Crystal	Case	Theory	Substrate deformation energy E$_{def}$,sub [eV]	Adsorbate deformation energy [eV]	Adsorbate-surface interaction energy E$_{int}$ at the adsorbed geometry [eV]	Nonlocal vdW term of the adsorption energy [eV]
SiMe2(OMe)2 adsorbed on α-cristobalite SiO2(101) with 4.9 single silanols per nm²	non-dissociative adsorption, θ = 0.61 nm⁻²	r2SCAN+rVV10	0.23	0.14	-1.43	-0.38